Relaxed structures from a DFT study of the step OMe* → H2C=O* + H* (earlier: OMe is adsorbed alone) on bare Ru(0001)

They can include metastable forms, forms that only their symmetry keeps from distorting, and reference structures, such as a clean host or a free molecule. Many lattices were held, and may come from another functional. Learned potentials proposed many of the starting structures, and made any amorphous part.

A slab (1 C, 3 H, 1 O and 64 Ru atoms), relaxed in r2SCAN+rVV10 with the first 32 atoms held:
69
Lattice="10.788 0 0 -5.394 9.3427 0 0 0 20" pbc="T T F"
Ru 0 1.557 4.75
Ru 2.697 1.557 4.75
Ru 5.394 1.557 4.75
Ru 8.091 1.557 4.75
Ru -1.348 3.893 4.75
Ru 1.348 3.893 4.75
Ru 4.045 3.893 4.75
Ru 6.743 3.893 4.75
Ru -2.697 6.228 4.75
Ru 0 6.228 4.75
Ru 2.697 6.228 4.75
Ru 5.394 6.228 4.75
Ru -4.045 8.564 4.75
Ru -1.348 8.564 4.75
Ru 1.348 8.564 4.75
Ru 4.045 8.564 4.75
Ru 1.348 0.779 6.876
Ru 4.045 0.779 6.876
Ru 6.743 0.779 6.876
Ru 9.44 0.779 6.876
Ru 0 3.114 6.876
Ru 2.697 3.114 6.876
Ru 5.394 3.114 6.876
Ru 8.091 3.114 6.876
Ru -1.348 5.45 6.876
Ru 1.348 5.45 6.876
Ru 4.045 5.45 6.876
Ru 6.743 5.45 6.876
Ru -2.697 7.786 6.876
Ru 0 7.786 6.876
Ru 2.697 7.786 6.876
Ru 5.394 7.786 6.876
Ru 8.098 1.55 8.999
Ru -0.001 1.556 9.008
Ru 2.712 1.557 9.009
Ru 5.405 1.551 9
Ru -1.34 3.877 9.008
Ru 1.356 3.888 8.964
Ru 4.053 3.88 9.008
Ru 6.752 3.889 9.002
Ru -2.693 6.226 8.998
Ru 0.019 6.229 9.008
Ru 2.697 6.23 9.007
Ru 5.408 6.225 8.998
Ru -4.036 8.555 8.998
Ru -1.34 8.558 9.002
Ru 1.357 8.562 8.999
Ru 4.055 8.558 9.003
Ru 1.352 0.731 11.04
Ru 4.051 0.777 11.049
Ru 5.399 3.11 11.049
Ru 8.095 3.109 11.05
Ru -1.379 5.468 11.038
Ru 4.089 5.471 11.039
Ru 5.396 7.784 11.049
Ru 6.746 0.777 11.054
Ru 9.441 0.777 11.051
Ru -0.006 3.105 11.081
Ru 2.711 3.105 11.082
Ru 6.747 5.441 11.051
Ru 1.353 5.459 11.081
Ru -2.686 7.786 11.051
Ru 0.006 7.784 11.05
Ru 2.7 7.785 11.051
O 1.354 3.89 12.55
C 1.354 3.891 13.982
H 1.358 2.856 14.334
H 0.455 4.405 14.331
H 2.248 4.412 14.333

A slab (1 C, 3 H, 1 O and 64 Ru atoms), relaxed in rev-vdW-DF2 with the first 32 atoms held:
69
Lattice="10.788 0 0 -5.394 9.3427 0 0 0 20" pbc="T T F"
Ru 0 1.557 4.75
Ru 2.697 1.557 4.75
Ru 5.394 1.557 4.75
Ru 8.091 1.557 4.75
Ru -1.348 3.893 4.75
Ru 1.348 3.893 4.75
Ru 4.045 3.893 4.75
Ru 6.743 3.893 4.75
Ru -2.697 6.228 4.75
Ru 0 6.228 4.75
Ru 2.697 6.228 4.75
Ru 5.394 6.228 4.75
Ru -4.045 8.564 4.75
Ru -1.348 8.564 4.75
Ru 1.348 8.564 4.75
Ru 4.045 8.564 4.75
Ru 1.348 0.779 6.876
Ru 4.045 0.779 6.876
Ru 6.743 0.779 6.876
Ru 9.44 0.779 6.876
Ru 0 3.114 6.876
Ru 2.697 3.114 6.876
Ru 5.394 3.114 6.876
Ru 8.091 3.114 6.876
Ru -1.348 5.45 6.876
Ru 1.348 5.45 6.876
Ru 4.045 5.45 6.876
Ru 6.743 5.45 6.876
Ru -2.697 7.786 6.876
Ru 0 7.786 6.876
Ru 2.697 7.786 6.876
Ru 5.394 7.786 6.876
Ru -0.002 1.558 9.013
Ru 2.709 1.558 9.015
Ru 5.403 1.553 9.005
Ru 8.095 1.551 9.004
Ru -1.343 3.88 9.013
Ru 1.354 3.889 8.971
Ru 4.05 3.883 9.014
Ru 6.75 3.89 9.008
Ru -2.695 6.227 9.003
Ru 0.014 6.23 9.013
Ru 2.695 6.23 9.013
Ru 5.404 6.225 9.003
Ru -4.039 8.558 9.003
Ru -1.343 8.559 9.008
Ru 1.355 8.564 9.005
Ru 4.052 8.56 9.01
Ru 1.35 0.733 11.057
Ru 4.051 0.777 11.065
Ru 6.743 0.778 11.071
Ru 9.439 0.778 11.067
Ru -0.006 3.109 11.095
Ru 2.709 3.107 11.096
Ru 5.398 3.111 11.065
Ru 8.093 3.109 11.066
Ru 6.745 5.442 11.067
Ru -1.38 5.468 11.055
Ru 1.351 5.459 11.095
Ru 4.086 5.471 11.056
Ru -2.689 7.787 11.067
Ru 0.004 7.785 11.066
Ru 2.697 7.786 11.067
Ru 5.395 7.784 11.065
O 1.355 3.89 12.571
C 1.357 3.889 14.011
H 1.36 2.846 14.364
H 0.452 4.409 14.365
H 2.26 4.414 14.363

A slab (1 C, 3 H, 1 O and 64 Ru atoms), relaxed in PBEsol with the first 32 atoms held:
69
Lattice="10.788 0 0 -5.394 9.3427 0 0 0 20" pbc="T T F"
Ru 0 1.557 4.75
Ru 2.697 1.557 4.75
Ru 5.394 1.557 4.75
Ru 8.091 1.557 4.75
Ru -1.348 3.893 4.75
Ru 1.348 3.893 4.75
Ru 4.045 3.893 4.75
Ru 6.743 3.893 4.75
Ru -2.697 6.228 4.75
Ru 0 6.228 4.75
Ru 2.697 6.228 4.75
Ru 5.394 6.228 4.75
Ru -4.045 8.564 4.75
Ru -1.348 8.564 4.75
Ru 1.348 8.564 4.75
Ru 4.045 8.564 4.75
Ru 1.348 0.779 6.876
Ru 4.045 0.779 6.876
Ru 6.743 0.779 6.876
Ru 9.44 0.779 6.876
Ru 0 3.114 6.876
Ru 2.697 3.114 6.876
Ru 5.394 3.114 6.876
Ru 8.091 3.114 6.876
Ru -1.348 5.45 6.876
Ru 1.348 5.45 6.876
Ru 4.045 5.45 6.876
Ru 6.743 5.45 6.876
Ru -2.697 7.786 6.876
Ru 0 7.786 6.876
Ru 2.697 7.786 6.876
Ru 5.394 7.786 6.876
Ru 1.355 3.889 8.947
Ru -0.001 1.556 8.989
Ru 2.711 1.556 8.988
Ru 5.404 1.552 8.982
Ru 8.097 1.551 8.981
Ru -1.342 3.878 8.989
Ru 4.052 3.882 8.99
Ru 6.751 3.889 8.985
Ru -2.694 6.227 8.979
Ru 0.017 6.23 8.988
Ru 2.697 6.23 8.989
Ru 5.405 6.225 8.978
Ru -4.037 8.556 8.978
Ru -1.341 8.558 8.985
Ru 1.356 8.563 8.981
Ru 4.053 8.56 8.985
Ru 1.351 0.731 11.005
Ru 4.052 0.776 11.013
Ru 6.744 0.779 11.02
Ru 9.438 0.775 11.015
Ru 0.002 3.112 11.042
Ru 2.701 3.111 11.042
Ru 5.401 3.109 11.014
Ru 8.092 3.11 11.015
Ru 1.351 5.448 11.042
Ru 6.745 5.443 11.015
Ru -1.379 5.469 11.004
Ru 4.089 5.472 11.006
Ru -2.69 7.787 11.015
Ru 0.004 7.788 11.015
Ru 2.699 7.788 11.016
Ru 5.396 7.785 11.013
O 1.357 3.887 12.504
C 1.369 3.88 13.934
H 1.371 2.835 14.287
H 0.468 4.402 14.3
H 2.276 4.4 14.287

A slab (1 C, 3 H, 1 O and 64 Ru atoms), relaxed in r2SCAN+rVV10 with the first 32 atoms held:
69
Lattice="10.788 0 0 -5.394 9.3427 0 0 0 19" pbc="T T F"
Ru 0 1.557 4.75
Ru 2.697 1.557 4.75
Ru 5.394 1.557 4.75
Ru 8.091 1.557 4.75
Ru -1.348 3.893 4.75
Ru 1.348 3.893 4.75
Ru 4.045 3.893 4.75
Ru 6.743 3.893 4.75
Ru -2.697 6.228 4.75
Ru 0 6.228 4.75
Ru 2.697 6.228 4.75
Ru 5.394 6.228 4.75
Ru -4.045 8.564 4.75
Ru -1.348 8.564 4.75
Ru 1.348 8.564 4.75
Ru 4.045 8.564 4.75
Ru 1.348 0.779 6.876
Ru 4.045 0.779 6.876
Ru 6.743 0.779 6.876
Ru 9.44 0.779 6.876
Ru 0 3.114 6.876
Ru 2.697 3.114 6.876
Ru 5.394 3.114 6.876
Ru 8.091 3.114 6.876
Ru -1.348 5.45 6.876
Ru 1.348 5.45 6.876
Ru 4.045 5.45 6.876
Ru 6.743 5.45 6.876
Ru -2.697 7.786 6.876
Ru 0 7.786 6.876
Ru 2.697 7.786 6.876
Ru 5.394 7.786 6.876
Ru 0.003 1.554 9.001
Ru 2.704 1.553 8.995
Ru 5.399 1.554 8.996
Ru 8.101 1.553 8.998
Ru -1.341 3.877 9.01
Ru 1.358 3.886 8.977
Ru 4.052 3.889 8.995
Ru 6.753 3.893 8.995
Ru -2.696 6.228 9.01
Ru 0.017 6.23 9.01
Ru 2.702 6.228 9
Ru 5.407 6.227 9
Ru -4.038 8.554 9
Ru -1.343 8.555 8.995
Ru 1.357 8.558 8.997
Ru 4.049 8.563 9.004
Ru 1.338 0.736 11.041
Ru 6.751 0.773 11.049
Ru 9.445 0.785 11.048
Ru 8.072 3.101 11.046
Ru 6.728 5.447 11.049
Ru -1.38 5.469 11.032
Ru 4.078 5.48 11.04
Ru -2.702 7.8 11.049
Ru 0.002 7.808 11.045
Ru 2.693 7.777 11.047
Ru 5.39 7.788 11.049
Ru 4.06 0.745 11.059
Ru -0.005 3.146 11.091
Ru 2.717 3.102 11.146
Ru 5.43 3.118 11.059
Ru 1.32 5.438 11.089
H 4.039 2.338 12.141
O 0.728 4.252 12.758
C 1.909 3.571 13.065
H 1.702 2.643 13.611
H 2.609 4.217 13.609

A slab (1 C, 3 H, 1 O and 64 Ru atoms), relaxed in rev-vdW-DF2 with the first 32 atoms held:
69
Lattice="10.788 0 0 -5.394 9.3427 0 0 0 19" pbc="T T F"
Ru 0 1.557 4.75
Ru 2.697 1.557 4.75
Ru 5.394 1.557 4.75
Ru 8.091 1.557 4.75
Ru -1.348 3.893 4.75
Ru 1.348 3.893 4.75
Ru 4.045 3.893 4.75
Ru 6.743 3.893 4.75
Ru -2.697 6.228 4.75
Ru 0 6.228 4.75
Ru 2.697 6.228 4.75
Ru 5.394 6.228 4.75
Ru -4.045 8.564 4.75
Ru -1.348 8.564 4.75
Ru 1.348 8.564 4.75
Ru 4.045 8.564 4.75
Ru 1.348 0.779 6.876
Ru 4.045 0.779 6.876
Ru 6.743 0.779 6.876
Ru 9.44 0.779 6.876
Ru 0 3.114 6.876
Ru 2.697 3.114 6.876
Ru 5.394 3.114 6.876
Ru 8.091 3.114 6.876
Ru -1.348 5.45 6.876
Ru 1.348 5.45 6.876
Ru 4.045 5.45 6.876
Ru 6.743 5.45 6.876
Ru -2.697 7.786 6.876
Ru 0 7.786 6.876
Ru 2.697 7.786 6.876
Ru 5.394 7.786 6.876
Ru 0.002 1.555 9.007
Ru 2.702 1.554 9
Ru 5.399 1.554 9.002
Ru 8.099 1.553 9.003
Ru -1.344 3.879 9.015
Ru 1.357 3.887 8.983
Ru 4.05 3.89 9
Ru 6.752 3.893 9.002
Ru -2.697 6.229 9.014
Ru 0.014 6.23 9.015
Ru 2.7 6.228 9.007
Ru 5.403 6.226 9.005
Ru -4.04 8.558 9.006
Ru -1.344 8.556 9.001
Ru 1.355 8.559 9.003
Ru 4.046 8.563 9.011
Ru -1.383 5.47 11.048
Ru 1.338 0.739 11.057
Ru 4.059 0.746 11.073
Ru 6.751 0.774 11.067
Ru 9.443 0.786 11.064
Ru -0.004 3.144 11.105
Ru 5.428 3.119 11.073
Ru 8.072 3.103 11.062
Ru 1.321 5.437 11.104
Ru 6.729 5.448 11.065
Ru 4.074 5.478 11.057
Ru -2.703 7.799 11.065
Ru 0.001 7.806 11.062
Ru 2.692 7.779 11.064
Ru 5.389 7.788 11.066
Ru 2.714 3.104 11.158
H 4.04 2.338 12.169
O 0.731 4.25 12.781
C 1.919 3.565 13.091
H 1.71 2.629 13.64
H 2.625 4.217 13.638

A slab (1 C, 3 H, 1 O and 64 Ru atoms), relaxed in PBEsol with the first 32 atoms held:
69
Lattice="10.788 0 0 -5.394 9.3427 0 0 0 19" pbc="T T F"
Ru 0 1.557 4.75
Ru 2.697 1.557 4.75
Ru 5.394 1.557 4.75
Ru 8.091 1.557 4.75
Ru -1.348 3.893 4.75
Ru 1.348 3.893 4.75
Ru 4.045 3.893 4.75
Ru 6.743 3.893 4.75
Ru -2.697 6.228 4.75
Ru 0 6.228 4.75
Ru 2.697 6.228 4.75
Ru 5.394 6.228 4.75
Ru -4.045 8.564 4.75
Ru -1.348 8.564 4.75
Ru 1.348 8.564 4.75
Ru 4.045 8.564 4.75
Ru 1.348 0.779 6.876
Ru 4.045 0.779 6.876
Ru 6.743 0.779 6.876
Ru 9.44 0.779 6.876
Ru 0 3.114 6.876
Ru 2.697 3.114 6.876
Ru 5.394 3.114 6.876
Ru 8.091 3.114 6.876
Ru -1.348 5.45 6.876
Ru 1.348 5.45 6.876
Ru 4.045 5.45 6.876
Ru 6.743 5.45 6.876
Ru -2.697 7.786 6.876
Ru 0 7.786 6.876
Ru 2.697 7.786 6.876
Ru 5.394 7.786 6.876
Ru 0.003 1.554 8.983
Ru 2.702 1.552 8.977
Ru 5.4 1.554 8.977
Ru 8.101 1.553 8.979
Ru -1.342 3.878 8.99
Ru 1.357 3.888 8.958
Ru 4.053 3.891 8.976
Ru 6.753 3.893 8.976
Ru -2.697 6.228 8.988
Ru 0.016 6.23 8.99
Ru 2.701 6.227 8.983
Ru 5.405 6.226 8.98
Ru -4.038 8.556 8.979
Ru -1.343 8.555 8.976
Ru 1.357 8.559 8.978
Ru 4.048 8.563 8.986
Ru 1.337 0.734 11.007
Ru 4.061 0.748 11.023
Ru 6.751 0.775 11.015
Ru 9.443 0.784 11.013
Ru 5.429 3.116 11.023
Ru 8.072 3.101 11.01
Ru 6.728 5.45 11.013
Ru -1.382 5.47 10.997
Ru 4.078 5.48 11.007
Ru -2.703 7.799 11.012
Ru 0.001 7.809 11.01
Ru 2.694 7.781 11.012
Ru 5.39 7.787 11.013
Ru 2.714 3.104 11.098
Ru 0.001 3.15 11.053
Ru 1.318 5.431 11.053
H 4.037 2.34 12.094
O 0.731 4.25 12.71
C 1.915 3.566 13.007
H 1.708 2.627 13.556
H 2.624 4.214 13.557
